An In atom (bonded to 4 O at 2.01 to 2.14 Å) in indium gallium oxide (amorphous, 1 In per 5 Ga) (non-defective cell, melt-quench realization 7) was studied in r2SCAN (remark: such values missed their lab check, which had only other elements; a learned potential made the glass), where its ¹¹⁵In quadrupole coupling C_Q (eQV_zz/h) equals -331 MHz and its electric field gradient asymmetry parameter equals 0.48. Within PBEsol ΔSCF on r2SCAN geometries, a complex of substitutional Ti on the Zr site and an O interstitial in monoclinic zirconia (charge 0, atom: Zr with 8 O at 2.08 to 2.29 Å, 2.2 Å from the defect) (remark: such values missed their lab check, which had only other elements) is found to have a ΔEB(Zr 3d) relative to the perfect crystal of 0.10 eV. A Si atom (bonded to 3 Si at 2.35 to 2.43 Å and 1 Hf at 3.15 Å; 0.0 Å from the defect's centre; 0.3 Å into the Si from the interface) at a Si dangling bond (backed by three Si) (charge -1; 0.3 Å into the Si from the interface) in a stack of Si(001)–HfO2 interface was studied in HSE06 ΔSCF (remark: atoms' shifts narrowly missed their lab check; one small model of the interface; the frozen core made Si's shifts 12% too large in test molecules), where its Si 2p binding energy shift with respect to the average in the interior of defect-free silicon equals -0.88 eV. the second transition state in the aqueous cleavage of the Sc-O bond of Sc(OH)F(H2O)-OSc(OH)2(H2O) (a cluster model of Sc2O3) by F⁻ (3 further explicit waters, etchant at 1 mol/L, a path on which the metal first binds the new group; at this point: Sc-O breaks) was studied in B3LYP-D4/C-PCM, where its imaginary frequency (absolute value) equals 70 cm-1.